## bare RuAl(110), surface Ru atom (bonded to 6 Al and 4 Ru, and to Cl of the adsorbate; level with the adsorbate-free surface's top heavy atom; one of 3 alike) beside reacted MoOCl4 (split into Cl3MoO (on Al and Ru) and Cl (on Al and Ru)), coverage 1.00 per nm²
r²SCAN+rVV10 results
remark: other products may be lower
shortest Ru–Al bond length: 2.52 Å
max. Ru-Al bond distance: 2.66 Å
minimum bond distance r_min(Ru–Ru): 2.86 Å
maximum bond distance r_max(Ru–Ru): 3.05 Å
r(Ru_surf–Cl_ads): 2.50 Å